Computed values

compound, space group, system, theory, remark, electron affinity [eV]
rhombohedral Sr4PtO6, "R-3c, No. 167", "(10-11) facet, top layer O, then 2 Sr, from the bulk band edges", DFT-r2SCAN, -, 0.36
Ca2MgSb2, Cmc21, "(010) surface, ending in Ca over Sb, from the bulk band edges", r2SCAN+rVV10, -, 2.07
Tutton salt Rb2Ni(SeO4)2·6H2O, -, "(010) facet, top layer O, then OH, from the bulk band edges", r2SCAN+U, -, 2.52
trigonal CaZn2N2, "P-3m1, No. 164", "(01-11) facet, top layer N, then CaZn2, from the bulk band edges", DFT-r2SCAN, -, 2.02
TbFe3(BO3)4, R32, "(11-23) surface, ending in O over 3 O, from the bulk band edges", DFT-HSE06, 4f levels left out, 4.18
orthorhombic Sr3CaCu4O8, "Pmmm, No. 47", "(111) facet, top layer CuO, then SrO, CuO and CaO, from the bulk band edges", DFT-r2SCAN, -, 4.68
LuTiO3 perovskite, -, "(100) facet, top layer 2 O, then Lu, from the bulk band edges", DFT-HSE06, -, 1.62
tetragonal ScSnTaO6, "P4_2nm, No. 102", "(110) facet, top layer 3 O, then Sc2Sn2Ta2O6, from the bulk band edges", DFT-r2SCAN, -, 4.69
TmN, Fm-3m, "(110) surface, ending in TmN over TmN, from the bulk band edges", DFT-HSE06, 4f levels left out, 2.65
trigonal MgZnCoF6, "P-31c, No. 163", "(11-20) facet, top layer 3 F, then MgZnCo, from the bulk band edges", DFT-HSE06, -, 2.98
Gd2Zn(SO4)2(TeO3)2, P-1, "(011) surface, ending in O over half a plane of S2O2, O, O and Gd, from the bulk band edges", DFT-r2SCAN, -, 5.12
tetragonal Sc2O2Te, "I4/mmm, No. 139", "(001) facet, top layer a half layer of Te, then Sc, from the bulk band edges", DFT-r2SCAN, -, 5.42